Simulation summary

| Formula | Space group | Case | Functional | Result |
|---|---|---|---|---|
| Co6TiSi4 | No. 187 | - | r²SCAN-L | density of states within about 0.4 eV of the Fermi level 0.760 states/eV per atom |
| Ba2Nb5O9 | No. 123 | substitutional nitrogen on the oxygen site (site 4 of 4), 1 in 18 | DFT (PBEsol) | density of states within about 0.4 eV of the Fermi level 0.230 states/eV per atom |
| Ag4Au2Cu | Immm | - | DFT (PBEsol) | transverse speed of sound in a polycrystal 1.598 km/s; elastic Debye temperature 213.1 K |
| YAg7Al5 | No. 5 | substitutional silicon on the aluminum site (next to 6 Ag and 4 Al), 1 in 10 | DFT (PBEsol) | substitution energy 0.55 eV |